Simulation summary

[DD-r²SCAN] diamond (C), O(C), total magnetic moment 1 μB for q = -1 and 0 μB for q = -2: ε(−/2−) − E_v = 5.37 eV, E_c − ε(−/2−) = 0.22 eV
[r²SCAN with HSE06 band edges] CN4Si2 (space group Aea2), Co(C) (remark: less sure for a partly filled d or f shell; an unsure finite-size correction; the carriers may be the host's own; a charge may not be stable; the host's gap may be too narrow; this method missed its lab check): ε(2−/3−) − E_v = 5.36 eV, E_c − ε(2−/3−) = 0.41 eV
[dielectric-dependent range-separated hybrid r²SCAN] Cl adatom on the S side of free-standing monolayer Janus 2H-WSSe (remark: such values missed their lab check): ε(+/0) − E_v = 0.61 eV, donor ionization energy (+/0) = 2.16 eV, absolute (+1/0) transition level (vacuum level = 0) = -5.51 eV, acceptor ionization energy (0/−) = 1.64 eV, E_c − ε(0/−) = 1.12 eV, absolute (0/-1) transition level (vacuum level = 0) = -4.47 eV
[r²SCAN+rVV10 with spin–orbit coupling] (CH)_Se substitutional defect in an isolated GaSe monolayer (remark: such values missed their lab check): ε(+/0) − E_v = -0.17 eV, donor ionization energy (+/0) = 2.74 eV, absolute (+1/0) transition level (vacuum level = 0) = -6.22 eV, acceptor ionization energy (0/−) = 0.54 eV, E_c − ε(0/−) = 2.03 eV, absolute (0/-1) transition level (vacuum level = 0) = -5.52 eV
[r2SCAN] w-AlN, nearest-neighbor Y(Al)–Ti(Al) pair, global-minimum configuration found for each charge state (remark: not checked against measurements): ε(+/0) − E_v = 3.19 eV, pressure dependence of the (+1/0) level above E_V, d(E_T − E_V)/dP = 9 meV/GPa, pressure coefficient of the energy separation from the (+1/0) level up to the CBM = 33 meV/GPa
[DD-r²SCAN] diamond cubic Si (space group Fd-3m), Al on Si's site next to Al on Si's site, net spin 0 μB at charge 0 and 1 μB at charge -1: acceptor ionization energy (0/−) = 0.40 eV, E_c − ε(0/−) = 0.75 eV
[HSE06] wurtzite GaN (space group P6_3mc), nearest-neighbor V(N)–O(N) pair, net spin moment: 0 μB for charge +2, 1 μB for charge +1, metastable defect configuration for charge +2 (remark: the pair isn't bound at some charges): ε(2+/+) − E_v = 2.45 eV, E_c − ε(2+/+) = 0.76 eV
[DD-r²SCAN] β-Ga2O3 (space group C2/m), nearest-neighbor V(O)–Ca(Ga) pair, 3 Ga around the O site (mean 1.91 Å) and 6 O around the Ga site (mean 2.00 Å), M = 0 μ_B for charge +1, 1 μ_B for charge 0 (remark: one charge is never the lowest (negative U)): ε(+/0) − E_v = 4.13 eV, donor ionization energy (+/0) = 1.41 eV
[r2SCAN] m-HfO2, nearest-neighbor H(i)–Nb(Hf) pair, net spin moment: 0 μB for charge +2, 1 μB for charge +1, metastable defect configuration for charge +1 (remark: the pair isn't bound at some charges; this method missed its lab check): ε(2+/+) − E_v = 2.96 eV, E_c − ε(2+/+) = 1.63 eV
[DD-PBE0 on r²SCAN geometries] extra nickel atom in amorphous SiOₓ where x = 1.75, most stable site in each amorphous cell, cell-averaged (remark: not checked against measurements; the glass is a bond-switching model; charge or spin leaves the guest in some cells; an electronic state is unsure): ε(3+/2+) − E_v = 0.67 eV
[HSE06] rutile (O2Ti), Mo(i) (remark: a lower state may be missing; less sure for a partly filled d or f shell; a charge may not be stable; the host's gap is unsure; the guest may have taken a host atom's site; this method missed its lab check): ε(5+/4+) − E_v = 2.58 eV, E_c − ε(5+/4+) = 0.84 eV, ε(4+/3+) − E_v = 2.77 eV, E_c − ε(4+/3+) = 0.65 eV
[DD-PBE0] oxygen interstitial defect in a-Ga-Zn-O, Ga/Zn = 1/5, where at net charge 0 the defect is a peroxide dumbbell, its two O ends bound to Zn at 1.93/2.08 Å and 1.94/1.98 Å respectively (remark: a learned potential made the glass; not checked against measurements, and a related check on crystals missed; a single hole may be bound too weakly; one site in one model; includes a lasting rearrangement of the glass; a lower form of another sort isn't counted): ε(−/2−) − E_v = 1.07 eV
[r2SCAN] HfO4Zr (space group Pc), nearest-neighbor V(O)–Ga(Hf) pair, on the O sublattice with 2 Hf and 1 Zr neighbours, average bond length 2.11 Å, total magnetization 1 μB for q = 0 and 0 μB for q = -1 (remark: one charge is never the lowest (negative U); this method missed its lab check): acceptor ionization energy (0/−) = 2.56 eV, E_c − ε(0/−) = 1.90 eV
[DD-r²SCAN] hafnon (HfO4Si), nearest-neighbor H(i)–Si(Hf) pair, global-minimum configuration found for each charge state (remark: not checked against measurements): ε(+/−) − E_v = 4.77 eV, pressure dependence of the (+1/-1) level above E_V, d(E_T − E_V)/dP = 44 meV/GPa, pressure coefficient of the energy separation from the (+1/-1) level up to the CBM = -20 meV/GPa
[G₀W₀@r²SCAN + r²SCAN+rVV10 relaxation energies] Al4AsSb3 (space group P-43m), Ni(i), ordered alloy (remark: a lower state may be missing; spin-orbit coupling matters here, and is left out; less sure for a partly filled d or f shell; a charge may not be stable; not converged with the cell's size; not checked against measurements): ε(+/0) − E_v = 0.43 eV
[r²SCAN+rVV10 with HSE06 band edges] rhombohedral Bi2Se3 (space group R-3m), interstitial Ti (remark: a lower state may be missing; spin-orbit coupling matters here, and is left out; less sure for a partly filled d or f shell; a charge may not be stable; this method missed its lab check): ε(4+/3+) − E_v = 0.30 eV, E_c − ε(4+/3+) = 0.51 eV
[HSE06] Al7BN8 (space group Cm), C(B), ordered alloy (remark: the host's gap may be too narrow; this method missed its lab check): ε(0/2−) − E_v = 3.86 eV, E_c − ε(0/2−) = 1.18 eV
[r2SCAN] α-Al2O3 (space group R-3c), Hf on Al's site next to La on Al's site, in its lowest form at each charge (remark: not checked against measurements): ε(+/0) − E_v = 5.76 eV, pressure dependence of the (+1/0) level above E_V, d(E_T − E_V)/dP = 10 meV/GPa, pressure coefficient of the energy separation from the (+1/0) level up to the CBM = 39 meV/GPa
[r²SCAN+rVV10 on r²SCAN geometries] Co atom inserted into amorphous In2O3, most stable site in each amorphous cell, cell-averaged (remark: not checked against measurements; a learned potential made the glass; charge or spin leaves the guest in some cells; a charge between them is left out, as it didn't stay on the guest; inside a band): ε(3+/−) − E_v = 1.40 eV
[r2SCAN] Mg atom inserted into amorphous La2Si2O7, most stable site in each amorphous cell, cell-averaged (remark: not checked against measurements; a learned potential made the glass; a charge between them is left out, as it didn't stay on the guest): ε(2+/0) − E_v = 3.90 eV
[HSE06] hexagonal La2O3, Bi(La), total magnetic moment 1 μB for q = +1 and 0 μB for q = 0 (remark: one charge is never the lowest (negative U); the host itself traps this carrier about as well): ε(+/0) − E_v = 0.85 eV, donor ionization energy (+/0) = 4.39 eV
[r2SCAN] Zn interstitial in amorphous SiOCN with an H content of 11%, most stable site in each amorphous cell, cell-averaged (remark: not checked against measurements; the glass is a bond-switching model): ε(2+/0) − E_v = 0.97 eV
[r2SCAN] zinc-blende GaP (space group F-43m), Cl(P), total magnetic moment 1 μB for q = +1 and 0 μB for q = 0 (remark: one charge is never the lowest (negative U); this method missed its lab check): ε(+/0) − E_v = 1.24 eV, donor ionization energy (+/0) = 0.61 eV
[r²SCAN+rVV10 with HSE06 band edges] BiSbTe3 (space group P2/m), Re(Sb), ordered alloy (remark: an unsure finite-size correction; spin-orbit coupling matters here, and is left out; less sure for a partly filled d or f shell; this method missed its lab check): ε(+/0) − E_v = 0.46 eV, donor ionization energy (+/0) = 0.15 eV
[r2SCAN] interstitial O in amorphous Ga-Zn oxide (Ga:Zn = 2:1), at a site where it rests at charge 0 as a peroxide ion, with O bonded to Ga at 1.95 Å, Zn at 2.03 Å, Ga at 2.03 Å, and O bonded to Ga at 1.99 Å, Zn at 2.22 Å (remark: a learned potential made the glass; not checked against measurements, and a related check on crystals missed; one site in one model; includes a lasting rearrangement of the glass): ε(0/2−) − E_v = 0.45 eV
[HSE06] 4H-CSi, nearest-neighbor Si(C)–Mg(Si) pair, global-minimum configuration found for each charge state (remark: not checked against measurements): acceptor ionization energy (0/−) = 1.49 eV, pressure dependence of the (0/-1) level above E_V, d(E_T − E_V)/dP = 14 meV/GPa, pressure coefficient of the energy separation from the (0/-1) level up to the CBM = -12 meV/GPa
[HSE06] YAG (Al5O12Y3), Pb(Y) (remark: spin-orbit coupling matters here, and is left out; a charge may not be stable; the host's gap may be too narrow; this method missed its lab check): ε(+/0) − E_v = 2.63 eV, donor ionization energy (+/0) = 3.65 eV, acceptor ionization energy (0/−) = 2.68 eV, E_c − ε(0/−) = 3.61 eV
[HSE06] tetragonal rutile O2Sn, Os(Sn), total magnetic moment 1 μB for q = +3 and 0 μB for q = +2: ε(3+/2+) − E_v = 0.11 eV, E_c − ε(3+/2+) = 2.75 eV
[DD-RSH-CAM] stibnite (S3Sb2), F(i) (remark: a lower state may be missing; an unsure finite-size correction; the guest may have taken a host atom's site; this method missed its lab check): ε(5+/+) − E_v = 0.50 eV, E_c − ε(5+/+) = 1.31 eV
[r²SCAN+rVV10 with HSE06 band edges] rhombohedral Bi2Te3 (space group R-3m), Fe(i) (remark: a lower state may be missing; spin-orbit coupling matters here, and is left out; less sure for a partly filled d or f shell; this method missed its lab check): ε(2+/+) − E_v = 0.56 eV, E_c − ε(2+/+) = 0.28 eV
[HSE06] Al3InP4 (space group P-43m), Ru(i), ordered alloy (remark: a lower state may be missing; less sure for a partly filled d or f shell; a charge may not be stable; the host's gap may be too narrow; this method missed its lab check): acceptor ionization energy (0/−) = 2.09 eV, E_c − ε(0/−) = 0.31 eV, ε(−/2−) − E_v = 2.12 eV, E_c − ε(−/2−) = 0.28 eV
[r²SCAN+rVV10 with spin–orbit coupling] Ru interstitial within a freestanding 2H-WSe2 monolayer (remark: the same atoms are lower as another defect; such values missed their lab check): ε(+/0) − E_v = -0.09 eV, donor ionization energy (+/0) = 1.51 eV, absolute (+1/0) transition level (vacuum level = 0) = -5.18 eV, acceptor ionization energy (0/−) = 0.93 eV, E_c − ε(0/−) = 0.48 eV, absolute (0/-1) transition level (vacuum level = 0) = -4.16 eV